| crystal | symmetry | functional | remark | result |
|---|---|---|---|---|
| trigonal ZrSi₂C₃ | P3m1 | TASK | doubtful | hole effective mass (harmonic mean over directions) 2.295 m0 |
| monoclinic ordered Al₂Se₀.₅S₂.₅ | Cm | PBEsol+D3 | doubtful | hole effective mass (harmonic mean over directions) 0.540 m0 |
| half-Heusler TiCoAs | - | DFT (LDA) | doubtful | hole effective mass (harmonic mean over directions) 1.315 m0 |
| cubic rubidium sodium aluminum hydride Rb₂NaAlH₆ | Fm3̄m | DFT (r2SCAN) | - | hole effective mass (harmonic mean over directions) 1.060 m0 |
| rhombohedral radium strontium bromide RaSrBr₄ | R3̄m | DFT (r2SCAN) | - | hole effective mass (harmonic mean over directions) 1.118 m0 |
| monoclinic potassium actinium lanthanum selenide K₂AcLaSe₄ | P2/m | DFT (r2SCAN) | - | hole effective mass (harmonic mean over directions) 0.669 m0 |
| monoclinic TlMgGaI₂Br₄ | C2 | DFT (r2SCAN) | - | hole effective mass (harmonic mean over directions) 0.824 m0 |
| orthorhombic Cd₂MgSeTe₂ | Imm2 | DFT-PBEsol | - | hole effective mass (harmonic mean over directions) 0.229 m0; Voigt–Reuss–Hill shear modulus 13.90 GPa; modulus of elasticity (Hill average) 37.63 GPa; isotropic Poisson ratio (VRH) 0.354; polycrystalline longitudinal sound velocity 3.466 km/s |
| tetragonal cesium barium chloride Cs₂BaCl₄ | I4/mmm | HLE16 | doubtful | hole effective mass (harmonic mean over directions) 8.489 m0 |
| rhombohedral rubidium gold fluoride Rb₂AuF | R3̄m | GAM | - | hole effective mass (harmonic mean over directions) 1.631 m0; Voigt–Reuss–Hill shear modulus 7.40 GPa; modulus of elasticity (Hill average) 19.25 GPa; second-order elastic constant C11 22.74 GPa; second-order elastic constant C12 11.55 GPa |
| rhombohedral sodium gold telluride Na₃AuTe₂ | R3̄c | BLYP | - | hole effective mass (harmonic mean over directions) 0.825 m0 |
| HfPt2Se5Te | Cm | optB86b-vdW | - | hole effective mass (harmonic mean over directions) 0.696 m0 |
| ScCu2AlO4 | P-3m1 | rev-vdW-DF2 | doubtful | hole effective mass (harmonic mean over directions) 1.156 m0 |
| MgCd2STe2 | P3m1 | DFT-PBEsol | - | hole effective mass (harmonic mean over directions) 0.218 m0; Voigt–Reuss–Hill shear modulus 14.57 GPa; modulus of elasticity (Hill average) 39.32 GPa; second-order elastic constant C11 67.56 GPa; second-order elastic constant C12 33.33 GPa |
| orthorhombic scandium indium nitride ScIn₂N₃ | Imm2 | DFT-PBEsol | - | hole effective mass (harmonic mean over directions) 1.087 m0; Voigt–Reuss–Hill shear modulus 45.88 GPa; modulus of elasticity (Hill average) 124.0 GPa; isotropic Poisson ratio (VRH) 0.352; polycrystalline longitudinal sound velocity 5.868 km/s |
| HfH2SeS | C2/m | HSE06+D3(BJ) | doubtful | hole effective mass (harmonic mean over directions) 0.300 m0 |